Computed values

rev-vdW-DF2 run on bare Pt(111), ordered monolayer of the carboxylic acid C12H25NO2 (R-COOH → RCOO* + ½ H2, R = 11-aminoundecyl), 3.75 molecules per nm², 1 per cell (remark: this kind of calculation missed its lab check; such tilts were far too large) finished: chain tilt θ_t away from the perpendicular to the surface = 48 °
r2SCAN on HSE06 geometries run on argutite (germanium dioxide), Ir_Ge, charge 0, spin 1/2, about D2h symmetry, nucleus: O with 3 Ge at 1.86 to 1.92 Å, 3.47 Å from the atom with the most spin, mean of 4 alike finished: oxygen-17 quadrupole coupling constant (QCC) = 7.80 MHz, site spin magnetisation (Voronoi-cell integration) = 0.001 electrons
HSE06 on r2SCAN+rVV10 geometries run on antipolar orthorhombic (Pbca) HfO2 with Y on 6.25% of the cation sites and compensating vacancies on 1.56% of the O sites, clamped to the polar phase's (001) plane at +2% biaxial strain, in its own lowest orientation, one quasi-random Hf30Y2O63 cell (remark: not checked against measurements) finished: calculated band gap (counting any defect levels) = 5.47 eV
r2SCAN meta-GGA run on 4H-SiC (space group P63mc), B on C's site next to Sc on Si's site, 4H polytype, charge 0, on the C site with 4 Si at 1.88 to 1.90 Å and the Si site with 4 C at 1.88 to 1.89 Å finished: ⟨q_Bader⟩ over 3 Si atoms at 2.3 Å from the defect centre = 2.59 e, Q_C (Bader, single atom at r = 2.7 Å from the defect centre) = -2.62 e, ⟨q_Bader⟩ over 2 C atoms at 2.8 Å from the defect centre = -2.60 e, Q_C (Bader, single atom at r = 2.9 Å from the defect centre) = -2.70 e, ⟨q_Bader⟩ over 2 Si atoms at 3.4 Å from the defect centre = 2.74 e, mean net Bader charge of 2 carbon atoms located 3.5 Å from the center of the defect (algebraically lower of 2 site types there) = -2.73 e